Relaxed structures from a DFT study of Pt(CO) adsorbed on Pt(111)

They can include metastable forms and reference structures, such as a clean host or a free molecule. Learned potentials proposed many of the starting structures, and made any amorphous part.

A slab (COPt77), relaxed in rev-vdW-DF2 with the first 38 atoms held:
79
Lattice="12.1874 0 0 -6.0937 10.5546 0 0 0 25" pbc="T T F"
Pt 0 0 6
Pt 4.811 0.555 6
Pt 9.622 1.111 6
Pt 2.245 1.667 6
Pt 7.056 2.222 6
Pt -0.321 2.777 6
Pt 4.49 3.333 6
Pt 9.301 3.889 6
Pt 1.924 4.444 6
Pt 6.735 5 6
Pt -0.641 5.555 6
Pt 4.169 6.111 6
Pt -3.207 6.666 6
Pt 1.604 7.222 6
Pt 6.414 7.777 6
Pt -0.962 8.333 6
Pt 3.849 8.888 6
Pt -3.528 9.444 6
Pt 1.283 9.999 6
Pt 3.207 0.37 8.283
Pt 8.018 0.926 8.283
Pt 0.641 1.481 8.283
Pt 5.452 2.037 8.283
Pt 10.263 2.592 8.283
Pt 2.886 3.148 8.283
Pt 7.697 3.703 8.283
Pt 0.321 4.259 8.283
Pt 5.132 4.814 8.283
Pt -2.245 5.37 8.283
Pt 2.566 5.925 8.283
Pt 7.377 6.481 8.283
Pt 0 7.036 8.283
Pt 4.811 7.592 8.283
Pt -2.566 8.147 8.283
Pt 2.245 8.703 8.283
Pt -5.132 9.258 8.283
Pt -0.321 9.814 8.283
Pt 4.49 10.369 8.283
Pt 1.615 0.18 10.532
Pt 11.229 1.284 10.545
Pt 3.857 1.847 10.535
Pt 1.285 2.96 10.531
Pt 6.091 3.506 10.544
Pt 3.525 4.632 10.534
Pt 0.956 5.744 10.537
Pt 5.771 6.292 10.533
Pt -1.599 6.845 10.539
Pt 3.204 7.407 10.539
Pt -4.165 7.951 10.538
Pt 5.454 9.07 10.535
Pt -1.917 9.621 10.539
Pt 6.431 0.72 10.578
Pt 8.66 2.397 10.56
Pt -1.29 4.063 10.551
Pt 8.341 5.167 10.55
Pt 0.654 8.538 10.588
Pt 2.871 10.179 10.579
Pt 4.781 0.559 12.822
Pt 9.776 1.103 12.801
Pt 2.251 1.672 12.835
Pt 6.954 2.327 12.803
Pt -0.272 2.798 12.838
Pt 4.441 3.364 12.836
Pt 1.925 4.447 12.834
Pt 6.722 5.048 12.838
Pt -0.643 5.549 12.839
Pt 4.167 6.119 12.838
Pt -3.203 6.656 12.837
Pt 1.608 7.193 12.84
Pt 6.434 7.773 12.836
Pt -0.979 8.311 12.838
Pt 3.888 8.863 12.823
Pt -3.516 9.438 12.832
Pt -6.026 10.53 12.836
Pt 9.302 3.882 12.881
Pt 1.265 9.938 13.027
Pt 8.255 1.458 14.854
C 1.386 10.215 14.986
O 1.123 9.602 15.962

A slab (COPt77), relaxed in rev-vdW-DF2 with the first 38 atoms held:
79
Lattice="12.1874 0 0 -6.0937 10.5546 0 0 0 25" pbc="T T F"
Pt 0 0 6
Pt 4.811 0.555 6
Pt 9.622 1.111 6
Pt 2.245 1.667 6
Pt 7.056 2.222 6
Pt -0.321 2.777 6
Pt 4.49 3.333 6
Pt 9.301 3.889 6
Pt 1.924 4.444 6
Pt 6.735 5 6
Pt -0.641 5.555 6
Pt 4.169 6.111 6
Pt -3.207 6.666 6
Pt 1.604 7.222 6
Pt 6.414 7.777 6
Pt -0.962 8.333 6
Pt 3.849 8.888 6
Pt -3.528 9.444 6
Pt 1.283 9.999 6
Pt 3.207 0.37 8.283
Pt 8.018 0.926 8.283
Pt 0.641 1.481 8.283
Pt 5.452 2.037 8.283
Pt 10.263 2.592 8.283
Pt 2.886 3.148 8.283
Pt 7.697 3.703 8.283
Pt 0.321 4.259 8.283
Pt 5.132 4.814 8.283
Pt -2.245 5.37 8.283
Pt 2.566 5.925 8.283
Pt 7.377 6.481 8.283
Pt 0 7.036 8.283
Pt 4.811 7.592 8.283
Pt -2.566 8.147 8.283
Pt 2.245 8.703 8.283
Pt -5.132 9.258 8.283
Pt -0.321 9.814 8.283
Pt 4.49 10.369 8.283
Pt 1.62 0.165 10.538
Pt 6.427 0.72 10.544
Pt 11.236 1.277 10.539
Pt 3.863 1.833 10.538
Pt 8.674 2.389 10.539
Pt 1.293 2.944 10.539
Pt 6.107 3.502 10.54
Pt 3.542 4.614 10.54
Pt 8.356 5.17 10.544
Pt 5.787 6.28 10.538
Pt -4.152 7.944 10.545
Pt 5.465 9.051 10.538
Pt -1.911 9.611 10.543
Pt 2.896 10.164 10.545
Pt -1.266 4.07 10.562
Pt 0.972 5.728 10.551
Pt -1.587 6.842 10.558
Pt 3.207 7.389 10.561
Pt 0.648 8.5 10.557
Pt 4.837 0.537 12.839
Pt 9.651 1.079 12.841
Pt 2.278 1.635 12.835
Pt 7.083 2.193 12.835
Pt -0.288 2.716 12.84
Pt 4.522 3.3 12.836
Pt 9.303 3.839 12.841
Pt 1.966 4.399 12.822
Pt 6.761 4.97 12.835
Pt 4.231 6.072 12.842
Pt -3.187 6.634 12.846
Pt 6.454 7.751 12.84
Pt 3.909 8.877 12.843
Pt -3.503 9.422 12.838
Pt 1.319 9.98 12.845
Pt -6.058 10.523 12.833
Pt -0.643 5.442 12.851
Pt 1.721 7.199 12.851
Pt -0.958 8.343 12.858
Pt 0.007 7.033 14.871
C 0.731 6.053 16.264
O 1.212 5.401 17.083

A slab (COPt77), relaxed in rev-vdW-DF2 with the first 38 atoms held:
79
Lattice="12.1874 0 0 -6.0937 10.5546 0 0 0 25" pbc="T T F"
Pt 0 0 6
Pt 4.811 0.555 6
Pt 9.622 1.111 6
Pt 2.245 1.667 6
Pt 7.056 2.222 6
Pt -0.321 2.777 6
Pt 4.49 3.333 6
Pt 9.301 3.889 6
Pt 1.924 4.444 6
Pt 6.735 5 6
Pt -0.641 5.555 6
Pt 4.169 6.111 6
Pt -3.207 6.666 6
Pt 1.604 7.222 6
Pt 6.414 7.777 6
Pt -0.962 8.333 6
Pt 3.849 8.888 6
Pt -3.528 9.444 6
Pt 1.283 9.999 6
Pt 3.207 0.37 8.283
Pt 8.018 0.926 8.283
Pt 0.641 1.481 8.283
Pt 5.452 2.037 8.283
Pt 10.263 2.592 8.283
Pt 2.886 3.148 8.283
Pt 7.697 3.703 8.283
Pt 0.321 4.259 8.283
Pt 5.132 4.814 8.283
Pt -2.245 5.37 8.283
Pt 2.566 5.925 8.283
Pt 7.377 6.481 8.283
Pt 0 7.036 8.283
Pt 4.811 7.592 8.283
Pt -2.566 8.147 8.283
Pt 2.245 8.703 8.283
Pt -5.132 9.258 8.283
Pt -0.321 9.814 8.283
Pt 4.49 10.369 8.283
Pt 1.604 0.186 10.536
Pt 6.418 0.745 10.544
Pt 11.227 1.299 10.541
Pt 3.846 1.851 10.539
Pt 8.662 2.412 10.543
Pt 1.282 2.966 10.544
Pt 6.093 3.517 10.541
Pt -1.282 4.075 10.549
Pt 3.525 4.63 10.541
Pt 0.963 5.742 10.548
Pt 5.767 6.296 10.543
Pt 3.203 7.409 10.541
Pt -4.167 7.955 10.547
Pt 5.454 9.075 10.539
Pt -1.918 9.625 10.546
Pt 2.89 10.187 10.539
Pt 8.336 5.189 10.553
Pt -1.598 6.846 10.558
Pt 0.639 8.524 10.554
Pt 0.002 0.011 12.838
Pt 4.811 0.59 12.835
Pt 9.63 1.121 12.836
Pt 2.247 1.678 12.837
Pt 7.06 2.239 12.84
Pt -0.314 2.772 12.843
Pt 4.49 3.345 12.836
Pt 9.306 3.886 12.844
Pt 1.939 4.448 12.844
Pt 6.713 4.998 12.839
Pt 4.165 6.12 12.839
Pt -3.266 6.663 12.845
Pt 1.619 7.23 12.844
Pt 6.394 7.795 12.837
Pt -0.93 8.401 12.844
Pt 3.854 8.901 12.836
Pt -3.537 9.468 12.824
Pt 1.309 10.029 12.838
Pt -0.606 5.521 12.862
Pt -1.572 6.828 14.894
C -2.272 7.774 16.316
O -2.732 8.398 17.169

A slab (COPt77), relaxed in rev-vdW-DF2 with the first 38 atoms held:
79
Lattice="12.1874 0 0 -6.0937 10.5546 0 0 0 25" pbc="T T F"
Pt 0 0 6
Pt 4.811 0.555 6
Pt 9.622 1.111 6
Pt 2.245 1.667 6
Pt 7.056 2.222 6
Pt -0.321 2.777 6
Pt 4.49 3.333 6
Pt 9.301 3.889 6
Pt 1.924 4.444 6
Pt 6.735 5 6
Pt -0.641 5.555 6
Pt 4.169 6.111 6
Pt -3.207 6.666 6
Pt 1.604 7.222 6
Pt 6.414 7.777 6
Pt -0.962 8.333 6
Pt 3.849 8.888 6
Pt -3.528 9.444 6
Pt 1.283 9.999 6
Pt 3.207 0.37 8.283
Pt 8.018 0.926 8.283
Pt 0.641 1.481 8.283
Pt 5.452 2.037 8.283
Pt 10.263 2.592 8.283
Pt 2.886 3.148 8.283
Pt 7.697 3.703 8.283
Pt 0.321 4.259 8.283
Pt 5.132 4.814 8.283
Pt -2.245 5.37 8.283
Pt 2.566 5.925 8.283
Pt 7.377 6.481 8.283
Pt 0 7.036 8.283
Pt 4.811 7.592 8.283
Pt -2.566 8.147 8.283
Pt 2.245 8.703 8.283
Pt -5.132 9.258 8.283
Pt -0.321 9.814 8.283
Pt 4.49 10.369 8.283
Pt 1.599 0.168 10.531
Pt 6.411 0.75 10.532
Pt 11.225 1.298 10.531
Pt 3.847 1.848 10.54
Pt 8.669 2.42 10.538
Pt 1.291 2.955 10.54
Pt 6.096 3.521 10.538
Pt 3.534 4.635 10.548
Pt 8.338 5.185 10.546
Pt 3.215 7.399 10.549
Pt -4.165 7.943 10.539
Pt 0.647 8.525 10.541
Pt 5.452 9.063 10.536
Pt -1.926 9.618 10.53
Pt 2.888 10.189 10.541
Pt -1.266 4.1 10.59
Pt 0.957 5.74 10.572
Pt 5.762 6.289 10.557
Pt -1.583 6.827 10.593
Pt 4.806 0.567 12.837
Pt 9.618 1.133 12.835
Pt 2.244 1.599 12.829
Pt 7.054 2.243 12.835
Pt -0.338 2.736 12.826
Pt 4.514 3.319 12.833
Pt 9.292 3.898 12.844
Pt 1.931 4.302 12.783
Pt 6.725 5.008 12.846
Pt -3.224 6.673 12.848
Pt 1.574 7.368 12.783
Pt 6.395 7.772 12.841
Pt -0.992 8.376 12.83
Pt 3.862 8.917 12.834
Pt -3.537 9.428 12.832
Pt 1.274 10.072 12.833
Pt 6.087 10.535 12.832
Pt 4.149 6.111 12.908
Pt -0.645 5.561 13.066
Pt 1.886 5.85 14.834
C -0.086 5.617 14.983
O -0.679 5.54 16.004

A slab (COPt77), relaxed in rev-vdW-DF2 with the first 38 atoms held:
79
Lattice="12.1874 0 0 -6.0937 10.5546 0 0 0 25" pbc="T T F"
Pt 0 0 6
Pt 4.811 0.555 6
Pt 9.622 1.111 6
Pt 2.245 1.667 6
Pt 7.056 2.222 6
Pt -0.321 2.777 6
Pt 4.49 3.333 6
Pt 9.301 3.889 6
Pt 1.924 4.444 6
Pt 6.735 5 6
Pt -0.641 5.555 6
Pt 4.169 6.111 6
Pt -3.207 6.666 6
Pt 1.604 7.222 6
Pt 6.414 7.777 6
Pt -0.962 8.333 6
Pt 3.849 8.888 6
Pt -3.528 9.444 6
Pt 1.283 9.999 6
Pt 3.207 0.37 8.283
Pt 8.018 0.926 8.283
Pt 0.641 1.481 8.283
Pt 5.452 2.037 8.283
Pt 10.263 2.592 8.283
Pt 2.886 3.148 8.283
Pt 7.697 3.703 8.283
Pt 0.321 4.259 8.283
Pt 5.132 4.814 8.283
Pt -2.245 5.37 8.283
Pt 2.566 5.925 8.283
Pt 7.377 6.481 8.283
Pt 0 7.036 8.283
Pt 4.811 7.592 8.283
Pt -2.566 8.147 8.283
Pt 2.245 8.703 8.283
Pt -5.132 9.258 8.283
Pt -0.321 9.814 8.283
Pt 4.49 10.369 8.283
Pt 1.601 0.18 10.543
Pt 11.222 1.288 10.542
Pt 8.66 2.4 10.548
Pt 1.283 2.957 10.539
Pt 6.094 3.511 10.548
Pt -1.285 4.066 10.54
Pt 3.53 4.618 10.541
Pt 8.338 5.176 10.545
Pt 0.963 5.732 10.539
Pt 5.776 6.287 10.542
Pt -1.602 6.844 10.536
Pt 3.212 7.395 10.543
Pt -4.166 7.955 10.539
Pt 0.649 8.515 10.546
Pt 5.456 9.066 10.539
Pt -1.921 9.629 10.546
Pt 6.42 0.742 10.557
Pt 3.848 1.839 10.555
Pt 2.887 10.172 10.553
Pt 4.754 0.551 12.846
Pt 9.638 1.115 12.842
Pt 2.221 1.675 12.84
Pt -0.317 2.778 12.837
Pt 4.491 3.344 12.843
Pt 9.318 3.894 12.842
Pt 1.927 4.439 12.838
Pt 6.74 5.013 12.845
Pt -0.635 5.548 12.836
Pt 4.179 6.103 12.839
Pt -3.203 6.666 12.835
Pt 1.614 7.193 12.836
Pt 6.421 7.774 12.837
Pt -0.962 8.312 12.823
Pt 3.88 8.87 12.838
Pt -3.541 9.431 12.836
Pt 1.33 9.946 12.842
Pt 6.095 10.55 12.841
Pt 7.081 2.273 12.861
Pt 6.445 0.776 14.892
C -0.111 10.257 16.32
O -0.417 9.549 17.176
